Calculated properties

BiY4Te2S (space group Imma, orthorhombic) was studied in OFR2 (remark: doubtful: it includes the strain energy of another functional's geometry), where its formation energy referenced to the Cmmm phases of Y4BiTe3 and Y4BiS3 equals 83.27 meV atom⁻¹.